First-principles data

Within HSE06 on r²SCAN geometries, an O atom (bonded to 1 In and 3 Zn; 3.13 Å from the defect) at interstitial H (charge +1; as a hydroxyl; nearest metals Zn at 2.4 Å, Zn at 2.4 Å, Zn at 2.5 Å, Zn at 2.5 Å and In at 3.0 Å) in amorphous indium zinc oxide with an atomic In:Zn ratio of 1:3 (remark: such values missed their lab check; a learned potential made the glass; includes a lasting rearrangement of the glass) is found to have a quadrupole coupling C_Q of ¹⁷O of -1.46 MHz.
Within LAK on r²SCAN geometries, an O atom (bonded to 1 Ga and 2 Zn; 2.27 Å from the defect) at an O vacancy with one H 4.3 Å away (charge +1; as H on metal; the missing O was bonded to 3 Ga and 1 Zn; the metals nearest to the vacant site are Ga at 2.1 Å, Zn at 2.2 Å, Ga at 2.4 Å, Ga at 2.5 Å and Ga at 3.1 Å) in InGaZnO₄ (amorphous, low density, 5.53 g/cm³) (remark: such values missed their lab check; a learned potential made the glass; the structure isn't a minimum in HSE06) is found to have a quadrupole coupling C_Q of ¹⁷O of 4.40 MHz.
An O atom (bonded to 1 Ga and 2 Zn; 2.84 Å from the defect) at interstitial H (charge -1; as H on metal; nearest metals Zn at 1.6 Å, Zn at 1.7 Å, Zn at 2.8 Å, Ga at 3.0 Å and Zn at 3.1 Å) in amorphous gallium zinc oxide with an atomic Ga:Zn ratio of 2:1 was studied in DFT (r2SCAN) (remark: such values missed their lab check; a learned potential made the glass; usually not the lowest form at this charge), where its quadrupole coupling C_Q of ¹⁷O equals 4.29 MHz and its field-gradient asymmetry η equals 0.66.
Within LAK on r²SCAN geometries, an O atom (bonded to 2 Ga and 1 Zn; 2.94 Å from the defect) at an O vacancy (charge +2; the missing O was bonded to 3 Ga; nearest metals Ga at 2.2 Å, Ga at 2.3 Å, Ga at 2.4 Å, Ga at 2.9 Å and Ga at 3.3 Å) in amorphous Ga-Zn oxide (Ga:Zn = 5:1) (remark: such values missed their lab check; a learned potential made the glass) is found to have a quadrupole coupling C_Q of ¹⁷O of 4.86 MHz.
An O atom (bonded to 3 Ga at 1.84 to 2.04 Å) (the higher in coupling of 2 such) in non-crystalline Ga₂O₃ (melt-quench model no. 7, without defects) was studied in LAK on r²SCAN geometries (remark: such values missed their lab check; a learned potential made the glass), where its quadrupole coupling C_Q of ¹⁷O equals 6.44 MHz.
An O atom (bonded to 1 In, 1 Ga and 1 Zn; 2.95 Å from the defect) at an O vacancy (charge 0; the missing O was bonded to 2 In and 2 Zn; nearest metals In at 1.8 Å, In at 1.9 Å, Zn at 2.0 Å, Zn at 2.6 Å and Ga at 3.7 Å) in amorphous phase of In-Ga-Zn-O with 5:1:6 cation stoichiometry was studied in LAK on r²SCAN geometries (remark: such values missed their lab check; a learned potential made the glass), where its quadrupole coupling C_Q of ¹⁷O equals 4.35 MHz.
An O atom (bonded to 2 In and 2 Zn; 3.09 Å from the defect) at an O vacancy holding one H (charge -1; as H on metal; the missing O was bonded to 2 In and 1 Ga; nearest metals In at 2.0 Å, In at 2.1 Å, Ga at 2.1 Å, Zn at 2.7 Å and Zn at 3.2 Å) in amorphous In-Ga-Zn oxide (In:Ga:Zn = 2:1:1) was studied in DFT (r2SCAN) (remark: such values missed their lab check; a learned potential made the glass; it may ionize in a larger cell; metals trap two of the electrons, and in HSE06 such forms are almost never as stable as charge +1; the sign means little, as η is near 1), where its quadrupole coupling C_Q of ¹⁷O equals -1.12 MHz and its field-gradient asymmetry η equals 0.91.
Within HSE06 on r²SCAN geometries, an O atom (bonded to 1 In, 1 Ga and 2 Zn; 2.79 Å from the defect) at interstitial H (charge +1; as a hydroxyl; nearest metals Zn at 2.4 Å, Zn at 2.4 Å, Zn at 2.4 Å, Zn at 2.6 Å and In at 2.7 Å) in amorphous phase of In-Ga-Zn-O with 1:1:4 cation stoichiometry (remark: such values missed their lab check; a learned potential made the glass; includes a lasting rearrangement of the glass) is found to have a quadrupole coupling C_Q of ¹⁷O of -3.60 MHz.
An O atom (bonded to 2 Ga and 2 Zn; 2.78 Å from the defect) at interstitial H (charge +1; as a hydroxyl; nearest metals Zn at 2.3 Å, Ga at 2.3 Å, Zn at 2.8 Å, Ga at 2.9 Å and Ga at 3.0 Å) in amorphous phase of In-Ga-Zn-O with 1:3:2 cation stoichiometry was studied in LAK on r²SCAN geometries (remark: such values missed their lab check; a learned potential made the glass; includes a lasting rearrangement of the glass), where its quadrupole coupling C_Q of ¹⁷O equals -2.03 MHz.
Within LAK on r²SCAN geometries, an O atom (bonded to 3 In and 1 Ga; 2.75 Å from the defect) at interstitial H (charge -1; as H on metal; nearest metals Ga at 1.6 Å, Ga at 2.9 Å, In at 3.0 Å, Zn at 3.5 Å and Ga at 3.5 Å) in amorphous In-Ga-Zn oxide (In:Ga:Zn = 3:2:1) (remark: such values missed their lab check; a learned potential made the glass; usually not the lowest form at this charge) is found to have a quadrupole coupling C_Q of ¹⁷O of -1.80 MHz.
An O atom (bonded to 4 In at 2.09 to 2.38 Å) in amorphous indium zinc oxide with an atomic In:Zn ratio of 5:1 (melt-quench model no. 5, without defects) was studied in LAK on r²SCAN geometries (remark: such values missed their lab check; a learned potential made the glass), where its quadrupole coupling C_Q of ¹⁷O equals 3.06 MHz.
An O atom (neighbours In at 2.09 Å (which has 6 O), In at 2.21 Å (5 O), In at 2.22 Å (6 O), Zn at 2.37 Å (5 O); 2.62 Å from the defect) at an O vacancy with one H 2.2 Å away (charge -1; as H on metal; the missing O was bonded to 2 In and 1 Zn; the metals nearest to the vacant site are In at 1.6 Å, Zn at 1.7 Å, In at 2.4 Å, Ga at 3.3 Å and In at 3.5 Å) in amorphous phase of In-Ga-Zn-O with 3:1:1 cation stoichiometry was studied in LAK on r²SCAN geometries (remark: such values missed their lab check; a learned potential made the glass; it may ionize in a larger cell; metals trap two of the electrons, and in HSE06 such forms are almost never as stable as charge +1; the sign means little, as η is near 1), where its quadrupole coupling C_Q of ¹⁷O equals -3.17 MHz and its field-gradient asymmetry η equals 0.92.
Within r²SCAN with semicore states, an O atom (bonded to 3 Ga at 1.81 to 1.91 Å) in amorphous indium gallium oxide with an atomic In:Ga ratio of 1:5 (melt-quench model no. 5, without defects) (remark: such values missed their lab check; a learned potential made the glass) is found to have a quadrupole coupling C_Q of ¹⁷O of 5.67 MHz.
An O atom (neighbours Zn at 1.95 Å (which has 4 O), In at 2.18 Å (5 O), In at 2.20 Å (4 O), In at 2.20 Å (5 O); 2.47 Å from the defect) at interstitial H (charge -1; as H on metal; nearest metals In at 1.9 Å, In at 2.0 Å, Zn at 2.5 Å, In at 3.0 Å and In at 3.6 Å) in amorphous phase of In-Ga-Zn-O with 10:1:1 cation stoichiometry was studied in DFT (r2SCAN) (remark: such values missed their lab check; a learned potential made the glass; usually not the lowest form at this charge), where its quadrupole coupling C_Q of ¹⁷O equals -0.89 MHz and its field-gradient asymmetry η equals 0.87.
Within DFT (r2SCAN), an O atom (bonded to 1 In and 2 Ga; 2.85 Å from the defect) at an O vacancy (charge +2; the missing O was bonded to 1 In, 1 Ga and 1 Zn; nearest metals Zn at 2.2 Å, In at 2.4 Å, Ga at 2.7 Å, Ga at 3.2 Å and Ga at 3.8 Å) in amorphous phase of In-Ga-Zn-O with 1:4:1 cation stoichiometry (remark: such values missed their lab check; a learned potential made the glass) is found to have a quadrupole coupling C_Q of ¹⁷O of 6.23 MHz and a field-gradient asymmetry η of 0.12.
Within DFT (r2SCAN), an O atom (bonded to 2 Ga and 1 Zn; 3.78 Å from the defect) at interstitial H (charge +1; as a hydroxyl; nearest metals Zn at 2.3 Å, Zn at 2.4 Å, Zn at 2.4 Å, Zn at 2.6 Å and Ga at 3.6 Å) in amorphous gallium zinc oxide with an atomic Ga:Zn ratio of 1:1 (remark: such values missed their lab check; a learned potential made the glass) is found to have a quadrupole coupling C_Q of ¹⁷O of -5.56 MHz and a field-gradient asymmetry η of 0.32.